First-principles data

PBEsol run on delta-AuSn (space group P63/mmc), Y substituting for Sn, 12.5% Y finished: N(E) within ~0.4 eV of EF = 0.385 states/eV per atom
mBEEF run on Ta4Al5 (space group I4/mmm, tetragonal), substitutional lead impurity at the aluminum site (next to 8 Al and 4 Ta), 1/15 substitution finished: N(E) within ~0.4 eV of EF = 0.444 states/eV per atom
HSE06 run on tantalum disilicide (space group P3_112, trigonal), substitutional manganese impurity at the tantalum site, 1/9 substitution finished: N(E) within ~0.4 eV of EF = 0.215 states/eV per atom
r2SCAN+SOC run on HfZrSbAs (space group P-3m1) finished: N(E) within ~0.4 eV of EF = 0.291 states/eV per atom
r2SCAN-L run on NiNbP2 (space group P6_3/mmc, hexagonal), substitutional tantalum impurity at the niobium site, 1/8 substitution finished: N(E) within ~0.4 eV of EF = 0.417 states/eV per atom
rev-vdW-DF2 run on Pt2B (space group Fddd, orthorhombic), neutral interstitial platinum, 24-atom simulation cell finished: N(E) within ~0.4 eV of EF = 0.385 states/eV per atom
PBEsol run on Hf4CoAg (space group P4/mmm, tetragonal), substitutional gold impurity at the silver site, 1/4 substitution finished: N(E) within ~0.4 eV of EF = 0.748 states/eV per atom, total spin moment per cell = 0.000 μB, maximum atom-resolved spin moment = 0.000 μB, spin polarisation in the vicinity of the Fermi level = -6.01 %
r2SCAN run on TiMn2 (space group Fd-3m, cubic) (remark: doubtful) finished: N(E) within ~0.4 eV of EF = 0.740 states/eV per atom, spin polarisation in the vicinity of the Fermi level = 51.93 %, maximum atom-resolved spin moment = 1.788 μB